DFT results

xenotime-type ScAsO4 / hybrid DFT (HSE06) / calculated smallest valence-to-conduction band separation at the same k-point 5.99 eV / calculated SOC-corrected band gap 5.99 eV
bridgmanite (MgSiO3) (space group Pnma) / hybrid DFT (HSE06) / calculated smallest valence-to-conduction band separation at the same k-point 8.04 eV; vs experiment: MgSiO3 (enstatite, Pbca): band gap = 8.8 eV (300 K, normal-incidence specular reflectance)
Sn8TeS7 (space group R3) / r2SCAN+rVV10 / shear modulus G 10 GPa / Young's modulus 28 GPa
lithium copper oxide (LiCuO) (space group I4/mmm), (001)-oriented surface / DFT (PBEsol) / E_surf 0.5 J/m²
ZrSiS4 (space group C2/m) / DFT (r2SCAN) / net magnetization 0.0 μB/atom
Ga7TcSi8O28 (space group P2) / DFT (r2SCAN) / theoretical density 4.53 g/cm³ / energy above the convex hull of competing phases 89 meV per atom / atomization energy per atom 5.72 eV per atom
NbNi4Bi (space group P4/nmm) / DFT (r2SCAN) / net magnetization 0.0 μB/atom
Mg3B2N4 (space group I2_13), Li_Mg / derived from HSE06, and from the study of a defect (r2SCAN, against HSE06's band edges, with one trapped carrier's self-interaction removed) / depth of the dopant acceptor level from the nearest band edge 1.86 eV
magnesium bismuth telluride (Mg5Bi2Te2) (space group P4_2/nmc) / r2SCAN+rVV10 / volume 32 A^3/atom
V2O5·3H2O(001) surface (space group P1) / HSE06, with the vacuum from r2SCAN+rVV10 / EA (HSE06, most stable surface) 7.31 eV
In2W3O12 (space group Ia-3d) / DFT (r2SCAN) / net magnetization 0.0 μB/atom
Cd4Te3Se (space group I-42m) / DFT (r2SCAN) / net magnetization 0.0 μB/atom
NiB32As32 (space group P-43m), Be_B / the study of a defect (r2SCAN, against HSE06's band edges) / defect formation energy E_f (EF at midgap, most favorable chemical potentials) 0.09 eV
MnTi3O8 (space group Cmmm) / r2SCAN+U / theoretical density 4.45 g/cm³ / energy above the convex hull of competing phases 18 meV per atom
tungsten molybdenum oxide (WMoO6) (space group P2_1/m) / r2SCAN+rVV10 / ΔEf -2.1 eV per atom
ruthenium niobium oxide (RuNbO4) (space group P-42_1m) / DFT (r2SCAN) / maximum local magnetic moment 0.42 μ_B / Js 0.00 T / ferromagnetic stabilization energy relative to the lowest competing magnetic order -4.7 meV per magnetic atom